DFT results

r2SCAN+rVV10 run on originally bare (010) face of alpha-MoO₃ after uptake of 10.8 HF molecules per square nanometer, 1.29 nm^2 surface supercell (remark: a rebuilt layer, which a real surface needn't reach; from a provisional projection; the slab may be too thin) finished: average F–H ICOHP of added F bonded to 1 H = -8.36 eV, avg. F-H bond order from ICOBI, added F on 1 H = 0.56